Q: What does DFT-HSE06 give for N incorporated on the O sublattice complexed with antisite Zn on the Ga sublattice in GaInO₄Zn [No. 10] (Ga and Zn ordered in rows, charge +1, spin 1/2, on the O site with 2 Ga and 2 Zn at a mean 1.99 Å, about Cs symmetry, nucleus: In with 5 O at 2.10 to 2.17 Å, 4.1 Å from the atom with the most spin, mean of 2 alike) (remark: this charge is never the stable one)?
A: The quadrupole coupling eQVzz/h of ¹¹⁵In is 270 MHz, the field-gradient asymmetry η is 0.50 and the net spin on the atom (in its Voronoi cell) is 0.001 electrons.

Q: What does transition-state theory on ωB97M-V//r2SCAN+rVV10 give for the reaction O-H* + Si(nBu)(OH)3 → O-Si(nBu)(OH)2* + H2O (Si(nBu)(OH)3 = butyltrihydroxysilane) on amorphous SiO2 with 4.1 OH per nm² (1.45 nm² cell, gas at 10 Pa) (remark: r2SCAN+rVV10 missed its lab check on sticking probabilities; one patch of a glass that a learned potential made; the slab has a lower form; with estimated vibrations)?
A: The log10 of the net rate per site in s⁻¹, ignoring competing reactions (150 °C) is -3.3, the log10 of the net rate per site in s⁻¹, ignoring competing reactions (250 °C) is -3.4, the log10 of the net rate per site in s⁻¹, ignoring competing reactions (350 °C) is -3.4 and the log10 of the net rate per site in s⁻¹, ignoring competing reactions (450 °C) is -3.5.